We ran HISS on V_O with added H near the a-HfO₂/a-SiO₂ interface (depth in a-HfO₂ = 0.3 Å, relative to interface 1) (remark: one site in one model; a metastable level in HSE06; the same calculation in HSE06 missed its lab check) and found that its transition level above valence band of amorphous HfO2 (+1/0) is 5.34 eV.

We ran HISS on oxygen vacancy near the a-HfO₂/a-Al₂O₃ interface (d = 4.2 Å from interface 2 into a-Al₂O₃, local coordination 3 × Al) (remark: one site in one model; a nearby site is lower; a lower state of another sort isn't counted; a lower structure may be missing; the same calculation in HSE06 missed its lab check) and found that its transition level above valence band of amorphous HfO2 (+2/0) is 4.38 eV.